First-principles data

Compound, Symmetry, Functional, Hyperbolic window width [eV], ⟨ε2^inter⟩ (800–2500 nm)
triclinic MoNb6Ti2, "P-1, #2", r²SCAN, 0.00, 58
monoclinic GaS2SeY4, "P2/m, #10", r²SCAN, 0.00, 17
rhombohedral MgPt6Zn8, "R-3, #148", r²SCAN, 0.00, 41
hexagonal Al3Au2Y3, "P-62m, #189", r²SCAN, 0.00, 44